DFT results

MS0 predicts that Ga2SSe (P1, No. 1) (remark: doubtful: it includes the strain energy of another functional's geometry) has an alloy formation enthalpy from the R-3m parent compounds GaS and GaSe of 3.678 meV/atom.